Simulation summary

Task: estimate the scalar-relativistic r²SCAN result for an isolated pair of neutral N and Ne atoms (lowest electronic state found, the interaction energy over the bare nuclei's repulsion) (remark: not checked against measurements).
Answer: V(r)/[Z₁Z₂e²/(4πε₀r)] at a separation of 1.3 Å 0.00755, V(r)/[Z₁Z₂e²/(4πε₀r)] at a separation of 1.4 Å 0.00666, V(r)/[Z₁Z₂e²/(4πε₀r)] at a separation of 1.5 Å 0.00590, V(r)/[Z₁Z₂e²/(4πε₀r)] at a separation of 1.6 Å 0.00431, V(r)/[Z₁Z₂e²/(4πε₀r)] at a separation of 1.8 Å 0.00223 and V(r)/[Z₁Z₂e²/(4πε₀r)] at a separation of 2 Å 0.00111

Q: What does r²SCAN+rVV10 give for antipolar Pbca Hf0.5Zr0.5O2 co-doped with 6.25% Y and 6.25% Gd on the cation sublattice and charge-compensated by 3.12% vacancies on the O sublattice (no applied stress, one SQS realization with cell contents Hf14Zr14Y2Gd2O62)?
A: The ECN(Gd) is 6.8, the average length of bonds to Gd is 2.320 angstrom, the ECN(O) is 3.4 and the average length of bonds to O is 2.145 angstrom.

Q: What does r²SCAN+SOC give for Zr5Sn3N (P63/mcm) (structure optimized with r2SCAN)?
A: The product of bulk resistivity and electron mean free path for current along a, with constant mean free path is 32.9 ×10⁻¹⁶ Ω m², the ρ₀λ product along c (constant mean free path approximation) is 18.4 ×10⁻¹⁶ Ω m² and the product of bulk resistivity and electron mean free path ρ0λ (constant λ, conductivity averaged over directions) is 26.1 ×10⁻¹⁶ Ω m².

Q: What does ωB97M-V//ωB97X-D3(BJ) give for the dissociation of an isolated Te(SiH3)Cl molecule into Te(SiH3) and Cl⁻ upon capture of a free electron (remark: not checked against measurements)?
A: The thermochemical threshold Eth(0 K) is -1.10 eV.

Task: estimate the r²SCAN on r²SCAN+rVV10 geometries result for a C atom (bonded to 3 H and Al) of intact adsorbed AlMeCl2 on NH2/NH-terminated β-Si3N4(0001) with 6.0 NH2 nm⁻² and 6.0 NH nm⁻² (θ = 0.67 nm⁻²).
Answer: atoms-in-molecules (AIM) charge on C in the ground state -0.72 e, Bader charge of C with the core hole (hole charge included) -1.37 e and adsorbate's uptake of Bader electrons in response to core ionisation (overstates the charge transfer) 0.08

Task: estimate the r²SCAN+rVV10 result for H2S on clean Ru(10-10) (intact molecule, surface coverage 1.09 nm^-2) (remark: this method missed its lab check; at best metastable, as a reacted form is lower in r2SCAN+rVV10).
Answer: E_ads (negative for stable adsorption) -1.63 eV

Task: estimate the r2SCAN meta-GGA result for an H atom (neighbours Ga at 1.54 Å (which has 3 O); nearest O at 2.57 and 2.65 Å) at interstitial H (charge -1; as H on metal; nearest metals Ga at 1.5 Å, Ga at 2.7 Å, Ga at 2.9 Å, Ga at 3.1 Å and Ga at 3.4 Å) in Ga2O3 in the amorphous phase (remark: such values missed their lab check, which had only other elements; a learned potential made the glass; usually not the lowest form at this charge).
Answer: electric quadrupole coupling constant C_Q of the ²H nucleus 0.080 MHz and asymmetry parameter η of the electric field gradient tensor 0.10

Q: What does vdW-DF2 give for HfCp(NMe2)3 adsorbed on bare RuAl(110) (coverage 1.00 per nm², intact) (remark: partly dissociated, with a bond stretched by over 18%; at best metastable, as a reacted form is lower in r2SCAN+rVV10)?
A: The shortest bond length between an C atom of the adsorbate and an Ru atom of the surface is 2.37 angstrom.

Q: What does scalar-relativistic Hartree-Fock give for an isolated pair of neutral Mn and Cd atoms (lowest electronic state found, relative to the separate atoms) (remark: not checked against measurements)?
A: The interatomic potential at 2.2 Å is 2.580 eV, the interatomic potential at 2.4 Å is 1.567 eV, the interatomic potential at 2.6 Å is 0.909 eV, the interatomic potential at 2.8 Å is 0.554 eV and the interatomic potential at 3 Å is 0.361 eV.

Q: What does ωB97M-V/SMD//B3LYP-D4 give for the aqueous cleavage of the Si-C bond of Si(OH)3-C2H5 (a cluster model of a low-k film, as made or after a plasma) by water (3 further explicit waters, in pure water, dissociative path) (remark: this method missed its lab check)?
A: The ΔEel(separated reactants → reactant complex) is -40.6 kJ mol⁻¹, the electronic energy of the first transition state relative to the separated reactants (Si-C breaks and 3 H transfers) is 157.5 kJ/mol, the electronic energy of the intermediate relative to the separated reactants (with the bond broken and nothing in its place) is 77.2 kJ/mol and the Eel(product complex) − Eel(separated reactants) is -127.3 kJ mol⁻¹.

Q: What does r2SCAN meta-GGA give for a freestanding (110) thin film (t = 2.92 nm) of W (Im-3m) (13 monolayers)?
A: The relaxed d_1,2 (top layer = 1) is 2.163 angstrom, the relaxed d_2,3 (top layer = 1) is 2.254 angstrom and the relaxed d_3,4 (top layer = 1) is 2.241 angstrom.

Task: estimate the ωB97M-V with measured sublimation enthalpies and rev-vdW-DF2's formation energy of the solid result for the net ALD reaction PtCl2(CO)2(g) + 3 SiH2Cl2(g) → PtSi(s) + 3 H2(g) + 2 CO(g) + 2 SiCl4(g) (remark: this method missed its lab check).
Answer: reaction enthalpy at 298 K -3.18 eV

Q: What does HSE06//r²SCAN+rVV10 give for the removal of one surface atom as YCl3(g) on initially bare bixbyite Y2O3(111), after adsorbing 4.6 HCl per nm² (1.94 nm² cell) (remark: not checked against measurements; a rebuilt layer, which a real surface needn't reach; an upper bound)?
A: The removal energy at the easiest site found, with any ligands taken from the surface is 5.42 eV.

Q: What does ωB97M-V//ωB97X-D3(BJ) give for the reaction MoSF2(g) + e⁻ → MoF2⁺(g) + S(g) + 2e⁻ (remark: not checked against measurements; unsure, as CCSD(T) disagrees)?
A: The thermochemical threshold Eth(0 K) is 13.18 eV.

Q: What does ωB97X-D3(BJ) give for the product adduct of the vapor-phase abstraction step TiI4 + SiH3 → TiI3 + SiH3I (total electron spin 1/2)?
A: The relative entropy at 298 K and 1 bar (vs. separated reactants) is -120.8 J/(mol K), the Hirshfeld group charge Q of the atoms originating from the first reactant is -0.16 e and the integrated spin density on the atoms of reactant 1 is 0.99.

Q: What does rev-vdW-DF2//r²SCAN+rVV10 give for WCl5 adsorbed on amorphous SiO2 with 4.1 OH/nm² (A = 1.45 nm² per cell) (remark: not checked against measurements; one patch of a glass that a learned potential made; the slab has a lower form)?
A: The E_ads of the molecule (negative = bound) is -0.98 eV.

Q: What does ωB97M-V//ωB97X-D3(BJ) give for gaseous GeH(NMe3) (name: hydrido(trimethylamine)germanium) (remark: not checked against measurements)?
A: The adiabatic EA (anion relaxes to weakly associated fragments) is 0.20 eV.

Task: estimate the r²SCAN with semicore states result for an O atom (bonded to 1 Ga and 2 Zn at 1.80 to 1.93 Å) in a-InGaZnO (In:Ga:Zn = 1:3:6) (quenched structure 4, no defects) (remark: such values missed their lab check; a learned potential made the glass).
Answer: C_Q(¹⁷O) 4.96 MHz

Q: What does r²SCAN+SOC + Boltzmann transport with a constant relaxation time give for MgPd2 (Pnma) (r2SCAN cell and atomic positions, with c > a > b) (remark: the same calculation in r2SCAN missed its lab check on Hall coefficients for a constant mean free path; so anisotropic that a polycrystal's value can lie far from the mean)?
A: The initial slope dρ_H/dB of the ordinary Hall resistivity for B ∥ a at 295 K (negative if electron-like) is -4.75 ×10⁻¹⁰ m³/C, the ordinary Hall coefficient for B ∥ b and ωcτ ≪ 1 at 295 K (RH < 0 for electrons) is -3.20 ×10⁻¹⁰ m³/C, the ordinary weak-field Hall coefficient at 295 K with the field along the c axis (negative for electron-like carriers) is -2.50 ×10⁻¹⁰ m³/C and the low-field ordinary Hall constant at 295 K, averaged over field directions (positive if hole-like) is -3.48 ×10⁻¹⁰ m³/C.

Task: estimate the RPBE//rev-vdW-DF2 result for AlBrI surface species on an Al3Ti(110) slab with aluminum termination (remark: the same calculation in rev-vdW-DF2 missed its lab check).
Answer: ΔE_form (ref. Al(s), HBr(g), HI(g), H2(g)) -2.94 eV

Q: What does r2SCAN meta-GGA give for Mn at the fcc Ir Σ7 (321)[-111] symmetric tilt GB (1 solute atom per 0.83 nm²) (remark: this method missed its lab check)?
A: The ΔE_seg for the most stable segregation site, bulk Ir substitutional reference (negative = attractive) is -0.06 eV.

Q: What does GGA-PBEsol give for Fe (Im-3m) (under [111] uniaxial tensile stress)?
A: The interatomic distance for the most elongated Fe–Fe neighbor pair under 12.5% tensile strain is 2.716 angstrom, the interatomic distance for the most elongated Fe–Fe neighbor pair under 15% tensile strain is 2.777 angstrom, the interatomic distance for the most elongated Fe–Fe neighbor pair under 17.5% tensile strain is 2.837 angstrom, the interatomic distance for the most elongated Fe–Fe neighbor pair under 20% tensile strain is 2.897 angstrom and the interatomic distance for the most elongated Fe–Fe neighbor pair under 22.5% tensile strain is 2.958 angstrom.

Q: What does r²SCAN+rVV10 give for the reaction C2H2(g) → C2H2* (addition to dangling bonds; one C atom bonds to each site) at the two atoms of one dimer (bare Si and bare Si) on otherwise H-covered 3C-SiC(001)-2×1 (A = 1.52 nm² per surface cell)?
A: The newly formed C-Si bond length in the product (shorter of two) is 1.90 angstrom and the interatomic distance of the longer of the two new C-Si bonds after the reaction is 1.90 angstrom.

Q: What does LAK on r²SCAN geometries give for an In atom (neighbours O at 2.02, 2.11, 2.20 and 2.22 Å; nearest metal Zn at 2.77 Å; 1.6 Å from the defect) with the most spin in its sphere at an O vacancy (charge +1; the missing O was bonded to 2 In and 1 Zn; nearest metals In at 1.6 Å, Zn at 2.1 Å, In at 2.5 Å, In at 2.6 Å and Zn at 2.7 Å) in amorphous InZnO_x (In/Zn = 5/1) (remark: not checked against measurements; a learned potential made the glass; it may ionize in a larger cell; the isotropic part lacks core polarization; this form is never the stable one in HSE06)?
A: The isotropic hyperfine constant A_iso of ¹¹⁵In is 1861 MHz, the smallest-magnitude principal value of the ¹¹⁵In hyperfine tensor is 1792 MHz, the second-strongest principal hyperfine coupling to the indium-115 nucleus is 1800 MHz and the largest-magnitude eigenvalue of the In-115 hyperfine matrix is 1989 MHz.